Simulation summary

| crystal | system | theory | remark | result |
|---|---|---|---|---|
| cleavage of the Ge-O bond in the Ge model cluster GeH2(GeH3)-OH by aqueous HCl | 3 further explicit waters, etchant at 1 mol/L, its parts already together, associative path | ωB97M-V/C-PCM//B3LYP-D4 | this method missed its lab check | maximum Gibbs energy rise from the reactants or any minimum to a later transition state at 25 °C 25.0 kJ mol⁻¹; lg(k/s⁻¹) per bond from Eyring theory at 25 °C and c(preassociated etchant) = 1 mol/L 8.4 |
| the aqueous oxidation of the Ga-As bond of Ga(OH)2(H2O)-AsH2 (a cluster model of GaAs) by H2O2 | 4 further explicit waters, etchant at 1 mol/L, an alternative to the lowest path found, multistep oxidation | r2SCAN-D4/SMD//B3LYP-D4 | this method missed its lab check; the metal has fewer neighbors than in many solids, so may react far more easily than its film; the metal may hold too few waters; ωB97M-V's barriers on metals are below measured ones | maximum Gibbs energy rise from the reactants or any minimum to a later transition state at 25 °C 63.9 kJ mol⁻¹ |
| acidic Si–O hydrolysis by H3O⁺(aq) in borosilicate glass modeled as the SiF3–OB(OH)2 cluster | 3 further explicit waters, etchant at 1 mol/L, an alternative to the lowest path found, associative path | ωB97M-V/C-PCM//B3LYP-D4 | this method missed its lab check; rough, as a constrained structure stands in for a saddle; probably too high, as the hydronium must stay beside the bond | maximum Gibbs energy rise from the reactants or any minimum to a later transition state at 25 °C 89.4 kJ mol⁻¹ |
| the aqueous cleavage of the Ti-N bond of Ti(OOH)(OH)2-NHTi(OH)3 (a cluster model of titanium nitride in peroxide) by acid hydrolysis with H3O⁺ | 3 further explicit waters, etchant at 1 mol/L, hydrolysis | r2SCAN-D4/SMD//B3LYP-D4 | this method missed its lab check; the metal has fewer neighbors than in many solids, so may react far more easily than its film; the metal may hold too few waters; ωB97M-V's barriers on metals are below measured ones; forms with a further bridge, which can be much lower, were left out | maximum Gibbs energy rise from the reactants or any minimum to a later transition state at 25 °C 32.5 kJ mol⁻¹; common logarithm of the transition-state theory (TST) rate per bond per second in 1 molar etchant at 25 °C 7.1 |
| the aqueous cleavage of the Si-H bond of Si(SiH3)3-H (a cluster model of silicon) by water | 3 further explicit waters, in pure water, an alternative to the lowest path found, direct path with no adduct | DLPNO-CCSD(T)/CBS//B3LYP-D4 plus ωB97M-V/SMD solvation | this method missed its lab check | maximum Gibbs energy rise from the reactants or any minimum to a later transition state at 25 °C 166.7 kJ mol⁻¹ |
| wet-etch step in which aqueous OH⁻ breaks the Ga-P bond of the GaP cluster model Ga(OH)2(H2O)-PH2 | 1 further explicit water, etchant at 1 mol/L, an alternative to the lowest path found, hydrolysis | PBE0-D3(BJ)/SMD//B3LYP-D4 | this method missed its lab check; the metal has fewer neighbors than in many solids, so may react far more easily than its film; the metal may hold too few waters; with so few waters the separated reactants lie too high, so the etchant seems too reactive; ωB97M-V's barriers on metals are below measured ones | maximum Gibbs energy rise from the reactants or any minimum to a later transition state at 25 °C 111.7 kJ mol⁻¹ |
| rupture of the Si–N linkage of SiF3–NH2 (a molecular model of silicon nitride) on reaction with the F⁻ ion in water | 3 further explicit waters, etchant at 1 mol/L, associative path | LC-ωPBE-D3(BJ)/SMD//B3LYP-D4 | this method missed its lab check; rough, as its top isn't a saddle; ωB97M-V's Si-N barriers are far below those from measured etch rates | maximum Gibbs energy rise from the reactants or any minimum to a later transition state at 25 °C 44.2 kJ mol⁻¹; common logarithm of the transition-state theory (TST) rate per bond per second in 1 molar etchant at 25 °C 5.1 |
| the aqueous cleavage of the Si-Si bond of SiH3-SiH3 (a cluster model of silicon) by F⁻ with NH4⁺ | 3 further explicit waters, etchant at 1 mol/L, its parts already together, associative path | ωB97M-V/C-PCM//B3LYP-D4 | this method missed its lab check; rough, as its top isn't a saddle | maximum Gibbs energy rise from the reactants or any minimum to a later transition state at 25 °C 91.1 kJ mol⁻¹; lg(k/s⁻¹) per bond from Eyring theory at 25 °C and c(preassociated etchant) = 1 mol/L -3.2 |
| Si–N bond-breaking step in wet etching of silicon nitride by aqueous HF2⁻ (SiF-NH at one corner of a Si4(NH)6 cage cluster, H at the others) | 3 further explicit waters, etchant at 1 mol/L, an alternative to the lowest path found, associative path | ωB97M-V/SMD//B3LYP-D4 | this method missed its lab check; ωB97M-V's Si-N barriers are far below those from measured etch rates | maximum Gibbs energy rise from the reactants or any minimum to a later transition state at 25 °C 63.8 kJ mol⁻¹ |
| aqueous cleavage of the Si-O bond of Si(CH3)2-O in the ring Si(CH3)2O(SiH2O)2 (a cluster model of a low-k organosilicate) by water (helped by H3PO4) | 3 further explicit waters, etchant at 1 mol/L, direct path with no adduct | ωB97M-V/SMD//B3LYP-D4 | this method missed its lab check | maximum Gibbs energy rise from the reactants or any minimum to a later transition state at 25 °C 93.2 kJ mol⁻¹; common logarithm of the transition-state theory (TST) rate per bond per second in 1 molar etchant at 25 °C -3.5; Eyring log(k_2/M⁻¹ s⁻¹) per bond at 25 °C and infinite dilution -3.5 |
| aqueous Si-O scission with the H3PO4/H3O⁺ pair as the etchant (Si(OH)3-OSi(OH)3 cluster for SiO2) | 3 further explicit waters, etchant at 1 mol/L, its parts already together, an alternative to the lowest path found, associative path | r2SCAN-D4/SMD//B3LYP-D4 | this method missed its lab check | maximum Gibbs energy rise from the reactants or any minimum to a later transition state at 25 °C 62.9 kJ mol⁻¹ |
| splitting of Zr(OH)2F-OZr(OH)3 (ZrO2 model cluster) at the Zr–O bond by H2O2 (its O–O bond remaining unbroken) under aqueous conditions | 3 further explicit waters, etchant at 1 mol/L, a path on which the metal first binds the new group | LC-ωPBE-D3(BJ)/SMD//B3LYP-D4 | this method missed its lab check; a lower path may exist; the metal has fewer neighbors than in many solids, so may react far more easily than its film; the metal may hold too few waters; ωB97M-V's barriers on metals are below measured ones; forms with a further bridge, which can be much lower, were left out | maximum Gibbs energy rise from the reactants or any on- or off-path minimum to a later transition state at 25 °C 96.5 kJ mol⁻¹; common logarithm of the transition-state theory (TST) rate per bond per second in 1 molar etchant at 25 °C -4.1 |
| the aqueous cleavage of the Sn-O bond of Sn(CH3)(OH)2-OSn(OH)2CH3 (a cluster model of a tin-oxo resist) by Cl⁻ | 3 further explicit waters, etchant at 1 mol/L, a path on which the metal first binds the new group | LC-ωPBE-D3(BJ)/SMD//B3LYP-D4 | this method missed its lab check; the metal has fewer neighbors than in many solids, so may react far more easily than its film; the metal may hold too few waters; ωB97M-V's barriers on metals are below measured ones; forms with a further bridge, which can be much lower, were left out | maximum Gibbs energy rise from the reactants or any minimum to a later transition state at 25 °C 31.4 kJ mol⁻¹; common logarithm of the transition-state theory (TST) rate per bond per second in 1 molar etchant at 25 °C 7.3 |
| wet-etch step in which aqueous H2PO4⁻ breaks the Sn-O bond of the SnO2 cluster model Sn(OH)3-OSn(OH)3 | 3 further explicit waters, etchant at 1 mol/L, a path on which the metal first binds the new group | ωB97M-V/C-PCM//B3LYP-D4 | this method missed its lab check; the metal has fewer neighbors than in many solids, so may react far more easily than its film; the metal may hold too few waters; ωB97M-V's barriers on metals are below measured ones; forms with a further bridge, which can be much lower, were left out | maximum Gibbs energy rise from the reactants or any minimum to a later transition state at 25 °C 38.0 kJ mol⁻¹; common logarithm of the transition-state theory (TST) rate per bond per second in 1 molar etchant at 25 °C 6.1 |
| aqueous oxidation of the Si-Sb bond of SiH2(OH)-SbH2 (a cluster model of antimony-doped silicon) by HO2⁻ | 3 further explicit waters, etchant at 1 mol/L, multistep oxidation | ωB97M-V/C-PCM//B3LYP-D4 | this method missed its lab check | maximum Gibbs energy rise from the reactants or any minimum to a later transition state at 25 °C 32.7 kJ mol⁻¹; common logarithm of the transition-state theory (TST) rate per bond per second in 1 molar etchant at 25 °C 7.1 |
| cleavage of the Si–O bond of the borosilicate glass model cluster SiF3-OB(OH)3⁻ by aqueous H3PO4 | 3 further explicit waters, etchant at 1 mol/L, associative path | ωB97M-V/C-PCM//B3LYP-D4 | this method missed its lab check | maximum Gibbs energy rise from the reactants or any minimum to a later transition state at 25 °C 38.8 kJ mol⁻¹; common logarithm of the transition-state theory (TST) rate per bond per second in 1 molar etchant at 25 °C 6.0 |